{"compound": "cubic Ni", "space_group": "Fm-3m", "system": "alternating spin-up and spin-down (001) planes", "method": "DFT-r2SCAN", "magnetic moment [μB/atom]": 0.00, "observed": "Ni (fcc, Fm-3m): saturation moment per atom = 0.604 μB (0 K)"}